Computed values

## rhombohedral CsZr2(AsO4)3 (space group R-3c)
r²SCAN results
valence-band hole effective mass within the ab plane: 12 m0
c-axis hole mass mh,c: 9.5 m0